DFT results

A (100) slab of BeCaSi2N4 (space group I-4, #82) was studied in DFT (r2SCAN), where its surface formation energy equals 1.22 J/m2.
Within r2SCAN+rVV10, a (10-12) slab of Pb3CuY5 (space group P63/mcm, #193) is found to have a surface formation energy of 1.23 J/m2.
A (101) slab of SnGa4Sb2Se (space group I-42m, #121) was studied in DFT (r2SCAN), where its surface formation energy equals 0.61 J/m2.
Within DFT (r2SCAN), a (010) slab of La4SiO2 (space group Cmcm, #63) is found to have a surface formation energy of 0.59 J/m2.
Within DFT (r2SCAN), a (21-31) slab of IrY3O6 (space group R-3, #148) (remark: may be polar) is found to have a surface formation energy of 1.35 J/m2.
A (100) slab of GaCa4Li (space group F-43m, #216) was studied in DFT (r2SCAN), where its surface formation energy equals 0.59 J/m2.
Within DFT (r2SCAN), a (010) slab of Zr3Ca4O10 (space group Pbca, #61) is found to have a surface formation energy of 1.28 J/m2.
Within DFT (r2SCAN), a (123) slab of GaAu2BO4 (space group I-4, #82) (remark: perhaps lowered by a distortion) is found to have a surface formation energy of 0.21 J/m2.